Computed values

r2SCAN with HSE06 band edges gives interstitial O in high-temperature monoclinic BiPO4 (remark: further charges may be stable) an ε(0/+) − Ev of 0.87 eV, a donor ionization energy (0/+) of 4.42 eV, an ε(2-/0) − Ev of 2.32 eV and an Ec − ε(2-/0) of 2.97 eV. HSE06 predicts that Ruddlesden-Popper Ba3Zr2S7 (001) (I4/mmm) (terminated by S over Ba, from the bulk band edges) has an ionization potential (IP) of 4.74 eV.